Computed values

- initially bare amorphous InGaZnO4, then modified (added HF: 3.4 per nm²), recoil ejection of InF from the surface, kick along the outward normal to the group InF as a whole, which has 4 In-O bonds to the surface and whose In lies 1.92 Å below the highest atom, 1.16 nm² cell at 0 K, one trajectory after a recoil of 13.99 eV, the departing fragment being the kicked atoms with any ligands that hung on them, less any that have broken away: r2SCAN molecular dynamics (remark: a learned potential made the glass) maximum backward pull on the departing fragment 4.47 eV/Å, upward displacement of the departing fragment at the peak retarding force 2.26 angstrom
- α-cristobalite SiO2(101) with 4.9 single silanols per nm², then modified (added HCl: 3.7 per nm²), recoil ejection of H from the surface, kick along the outward normal to the H atom and not to its ligands, which has 1 H-Cl bond to the surface or its ligands and lies 0.40 Å below the highest atom, 1.63 nm² cell at 0 K, one trajectory after a recoil of 6.118 eV, the departing fragment being the kicked atoms with any ligands that hung on them, less any that have broken away: r2SCAN molecular dynamics maximum backward pull on the departing fragment 0.30 eV/Å, upward displacement of the departing fragment at the peak retarding force 0.22 angstrom